Computed values

At the r2SCAN+rVV10 level, Sn_2 cluster adsorbed on Ti(0001) (lowest-energy structure found, unreacted with the surface) (remark: this method missed its lab check; the slab's magnetism may be an artefact) shows an energy per atom to break the cluster up completely into isolated adatoms on the surface of 0.12 eV, an energy required to detach a single atom from the cluster onto the bare surface as an isolated adatom of 0.24 eV and an Eb/n relative to isolated gas-phase atoms (positive = bound) of 4.43 eV.

According to HSE06+D3(BJ)//r2SCAN+rVV10, Cu_6 supported on non-terminated Si(100) with a p(2×2) buckled-dimer structure (lowest-energy structure found, unreacted with the surface) (remark: the same calculation in r2SCAN+rVV10 missed its lab check; the program warned about an electronic state) has an energy per atom to break the cluster up completely into isolated adatoms on the surface of 0.32 eV, an Eb/n relative to isolated gas-phase atoms (positive = bound) of 3.18 eV and an E_4 + E_2 − EN (adsorbed clusters, N the total number of atoms) of 0.12 eV.

At the RPBE level, Cu_5 on W(110)-(2×1)-O (0.5 ML, threefold hollow sites) (lowest-energy structure found, unreacted with the surface) (remark: the same calculation in r2SCAN+rVV10 missed its lab check; a larger cell may hold a lower, longer shape; rests on an intact structure that is metastable against reacting with the surface) shows an energy per atom to break the cluster up completely into isolated adatoms on the surface of 0.06 eV, an excess energy per atom relative to the bulk metal of 0.66 eV, an Eb/n relative to isolated gas-phase atoms (positive = bound) of 2.38 eV and an E_3 + E_2 − EN (adsorbed clusters, N the total number of atoms) of -0.51 eV.

At the HSE06+D3(BJ)//r2SCAN+rVV10 level, a 4-atom Al cluster on monolayer WSe2 (lowest form found, unreacted with the surface) (remark: the same calculation in r2SCAN+rVV10 missed its lab check; the program warned about an electronic state) shows an energy per atom to break the cluster up completely into isolated adatoms on the surface of 0.93 eV.

According to DFT (PBEsol), Bi_6/ML-MoS2 (ML = monolayer) (lowest-energy structure found, unreacted with the surface) (remark: the same calculation in r2SCAN+rVV10 missed its lab check) has an energy per atom to break the cluster up completely into isolated adatoms on the surface of 2.13 eV, an energy required to detach a single atom from the cluster onto the bare surface as an isolated adatom of 2.63 eV, an Eb/n relative to isolated gas-phase atoms (positive = bound) of 2.46 eV, an E_4 + E_2 − EN (adsorbed clusters, N the total number of atoms) of 1.48 eV and an E_3 + E_3 − EN (adsorbed clusters, N the total number of atoms) of 2.60 eV.

At the rev-vdW-DF2 level, Al_4/GaN(10-10) (clean surface) (lowest-energy structure found, unreacted with the surface) (remark: the same calculation in r2SCAN+rVV10 missed its lab check; the program warned about an electronic state) shows an energy per atom to break the cluster up completely into isolated adatoms on the surface of 0.54 eV, an energy required to detach a single atom from the cluster onto the bare surface as an isolated adatom of 1.00 eV, an excess energy per atom relative to the bulk metal of -0.09 eV, an Eb/n relative to isolated gas-phase atoms (positive = bound) of 3.44 eV and an E_2 + E_2 − EN (adsorbed clusters, N the total number of atoms) of 0.94 eV.

According to DFT (PBEsol), Al_5 cluster adsorbed on Pt(111) (lowest-energy structure found, unreacted with the surface) (remark: the same calculation in r2SCAN+rVV10 missed its lab check) has an energy per atom to break the cluster up completely into isolated adatoms on the surface of -0.11 eV, an excess energy per atom relative to the bulk metal of -1.26 eV, an Eb/n relative to isolated gas-phase atoms (positive = bound) of 5.07 eV and an E_3 + E_2 − EN (adsorbed clusters, N the total number of atoms) of -0.27 eV.

At the RPBE level, Ni_6/TiN(100) (clean surface) (lowest-energy structure found, unreacted with the surface) (remark: the same calculation in r2SCAN+rVV10 missed its lab check) shows an energy per atom to break the cluster up completely into isolated adatoms on the surface of 0.98 eV, an energy required to detach a single atom from the cluster onto the bare surface as an isolated adatom of 1.03 eV, an excess energy per atom relative to the bulk metal of 0.96 eV, an Eb/n relative to isolated gas-phase atoms (positive = bound) of 3.17 eV, an E_4 + E_2 − EN (adsorbed clusters, N the total number of atoms) of 1.51 eV and an E_3 + E_3 − EN (adsorbed clusters, N the total number of atoms) of 2.00 eV.